Formula	Space group	Method	Electronic DOS in a window of about ±0.4 eV centered on the Fermi energy [states/eV per atom]	Enthalpy of mixing ΔH_mix from the Imm2 end members In5NAs4 and Al5NAs4 [meV/atom]
Al3In2NAs4	Imm2	vdW-DF-C09	0.057	53.13